Pt2MoO7 (P-1)
functional: DFT (r2SCAN)
formation energy: -1.17 eV/atom

ScRhCu2 (P21/m)
functional: DFT (r2SCAN)
formation energy: -0.48 eV/atom

Ir2WO6 (P42/mnm)
functional: HSEsol
formation energy: -1.33 eV/atom

PbBiTe3 (R-3)
functional: r2SCAN+rVV10
formation energy: -0.12 eV/atom

YInW2N6 (Pmc21)
functional: DFT (r2SCAN)
formation energy: -0.70 eV/atom

Mn2Ni3Si3 (Cmcm), no spin
functional: DFT (r2SCAN)
formation energy: -0.27 eV/atom

In2HfO5 (P-1)
functional: DFT (r2SCAN)
formation energy: -2.48 eV/atom

CaThNb2O8 (C2)
functional: DFT (r2SCAN)
formation energy: -3.39 eV/atom

Hg2Zn3Te5 (Cmc21)
functional: r2SCAN+rVV10
formation energy: -0.38 eV/atom

PbCrO4 (P21/c)
functional: r2SCAN+rVV10
formation energy: -1.80 eV/atom
experiment: formation enthalpy = -930.9 kJ/mol (298.15 K)

Fe5CoGaGe (Pmm2)
functional: DFT (r2SCAN)
formation energy: -0.08 eV/atom

SrLaAl (I4/mmm)
functional: DFT (r2SCAN)
formation energy: -0.14 eV/atom

Sn2B2O7 (C2/m)
functional: DFT (r2SCAN)
formation energy: -2.08 eV/atom

Bi2NiO5 (Pna21)
functional: r2SCAN+U+rVV10
formation energy: -1.15 eV/atom

Sr3Ga4O6S3 (P312)
functional: r2SCANh
formation energy: -2.21 eV/atom

Zr2Mn5Sn3 (P4mm)
functional: DFT (r2SCAN)
formation energy: -0.17 eV/atom

ZrSnSiO6 (Pna21)
functional: r2SCAN+rVV10
formation energy: -2.73 eV/atom

Be3In2O4 (P63/mmc)
functional: DFT (r2SCAN)
formation energy: -2.10 eV/atom

CoSi2Bi (P-3m1)
functional: r2SCAN+rVV10
formation energy: -0.23 eV/atom

CoNi2P (C2)
functional: r2SCAN+rVV10
formation energy: -0.38 eV/atom

Na2BaSiO4 (I-42m)
functional: DFT (r2SCAN)
formation energy: -2.68 eV/atom

Mo5O14Cl2 (Cm)
functional: r2SCAN+rVV10
formation energy: -1.96 eV/atom

Zn2ZrTiTe6 (Pm)
functional: r2SCAN+rVV10
formation energy: -0.74 eV/atom

KSbTe2 (R-3m)
functional: r2SCAN+rVV10
formation energy: -0.61 eV/atom

Os6B5 (P63/mmc), no spin
functional: DFT (r2SCAN)
formation energy: -0.23 eV/atom

Sr2ZnTl2Sn (Cm)
functional: DFT (r2SCAN)
formation energy: -0.46 eV/atom

SrRuO5 (P4/nmm)
functional: DFT (r2SCAN)
formation energy: -1.38 eV/atom

half-Heusler TiIrAs (F-43m)
functional: DFT (r2SCAN)
formation energy: -0.97 eV/atom

BaY2Te4 (C2/m)
functional: r2SCAN+rVV10
formation energy: -1.80 eV/atom

Bi2SiTe5 (P-1)
functional: r2SCAN+rVV10
formation energy: -0.10 eV/atom

Y2PtSe4 (P42/mnm)
functional: r2SCAN+rVV10
formation energy: -1.62 eV/atom

ThFeSi3 (I4mm)
functional: DFT (r2SCAN)
formation energy: -0.52 eV/atom